DFT results

Hg3SeTe2 in I-4m2; PBEsol; calculated band gap 0.0 eV
CsRbIn2Br3F3 in R3m; PBE+D3(BJ) (remark: doubtful: it includes the strain energy of another functional's geometry); energy relative to the composition-weighted average of Cs2In2Br3F3 and Rb2In2Br3F3 in their R3m forms 3.037 meV atom⁻¹
Ge4SSnTe4 in R3m; PET-MAD-S 1.6 (machine-learned potential); cell volume per atom 28 A^3/atom
SbOBr in P4/nmm; PET-OMAD-S+D3(BJ) (machine-learned potential); cell volume per atom 18 A^3/atom
CsH6KMn in F-43m, (110) facet, 12.0 Å thin film; PBE; E_vac − E_VBM 4.9 eV
SnMgO2 in P4/nmm, (100) surface, 9.3 Å film; PBE+D3; calculated band gap 1.1 eV
Se2V in P-3m1, atomically thin sheet, 2-layer; vdW-DF-cx; near-Fermi-level density of states (DOS, window half-width ≈ 0.2 eV) 0.774 states/eV per atom; maximum local spin moment 0.000 Bohr magnetons
BaCl2, (110)-oriented film, t ≈ 10 Å, outermost Ba atoms replaced with Pb; HSE06@PBE; calculated band gap 4.8 eV
PtSTe in P-3m1, neutral S-on-Te antisite, 24-atom cell, from the pure elements; r2SCAN (remark: doubtful: it includes the strain energy of another functional's geometry); ΔEf -0.2 eV
Al2NP in R3m, (11-20) facet, 8.6 Å thin film; rSCAN; calculated lowest direct bandgap 1.329 eV
CGeSi2 in R3m; PBE; near-Fermi-level density of states (DOS, window half-width ≈ 0.2 eV) 0.231 states/eV per atom; average Fermi velocity 8.362 10⁵ m/s
ZnAg3 in P63/mmc, (0001) surface, 6.9 Å film; PBEsol (remark: doubtful); near-Fermi-level density of states (DOS, window half-width ≈ 0.2 eV) 0.308 states/eV per atom